| crystal | space group | theory | remark | formation enthalpy [eV atom⁻¹] | experiment |
|---|---|---|---|---|---|
| scandium gallium nitride Sc<sub>4</sub>GaN<sub>5</sub> | I4/mmm | PET-MAD-S 1.6+D3(BJ) (machine-learned potential) | - | -1.88 | - |
| magnesium zinc selenide MgZn<sub>5</sub>Se<sub>6</sub> | P3m1 | PBE | doubtful: it includes the strain energy of another functional's geometry | -0.75 | - |
| lead strontium iridium oxide Pb<sub>2</sub>SrIrO<sub>6</sub> | Fm-3m | MACE-MPA-0 (machine-learned potential) | - | -1.35 | - |
| strontium bismuth tantalum oxide Sr<sub>2</sub>BiTaO<sub>6</sub> | R-3 | AM05 | doubtful: it includes the strain energy of another functional's geometry | -2.50 | - |
| magnesium lanthanum lutetium germanide MgLaLuGe<sub>2</sub> | Cmmm | PBE | doubtful: it includes the strain energy of another functional's geometry | -0.70 | - |
| lanthanum titanium indium oxide La<sub>2</sub>TiInO<sub>6</sub> | P4/mmm | vdW-DF-cx | doubtful: it includes the strain energy of another functional's geometry | -2.87 | - |
| iridium silicide Ir<sub>2</sub>Si | P6<sub>3</sub>/mmc | SevenNet-0 (machine-learned potential) | - | -0.32 | - |
| Cs<sub>2</sub>Cd<sub>2</sub>Cl<sub>3</sub>I<sub>3</sub> | P-4m2 | PBE | - | -1.26 | - |
| SnGeTe<sub>2</sub> | Pm | revPBE | - | -0.17 | - |
| NbN | Fm-3m | PBE | - | -1.20 | NbN (hexagonal): formation enthalpy -56.8 kcal/mol |
| cadmium zinc telluride CdZnTe<sub>2</sub> | P-4m2 | PET-OMat-S (machine-learned potential) | - | -0.46 | - |
| LaLi2Al3 | P6/mmm | MACE-MPA-0 (machine-learned potential) | - | -0.31 | - |